Cs3CuO (space group P63/mmc), +0.5% uniaxial strain along [1-100] by PET-OMAD-S+D3(BJ) (machine-learned potential) => atomic volume 33.1 A^3/atom
Pb₂TiSnO₆ (space group P4/mmm) by SevenNet-l3i5 (machine-learned potential) => atomic volume 13.3 A^3/atom